Compound & Case & Functional & Result \\
\hline
gaseous CF3CHFCHF2 & name: 1,1,1,2,3,3-hexafluoropropane & ωB97M-V//ωB97X-D3(BJ) & C 2p character of the excess-electron orbital in the highly stretched anion 61 %; F 2p character of the excess-electron orbital in the highly stretched anion 32 %; root-mean-square radius of the extra electron's orbital in the much stretched anion 1.6 Å \\
gaseous CH2FCN & name: fluoroacetonitrile & ωB97M-V//ωB97X-D3(BJ) & C 2p character of the excess-electron orbital in the highly stretched anion 52 %; F 2p character of the excess-electron orbital in the highly stretched anion 22 %; N 2p character of the excess-electron orbital in the highly stretched anion 22 %; root-mean-square radius of the extra electron's orbital in the much stretched anion 1.8 Å \\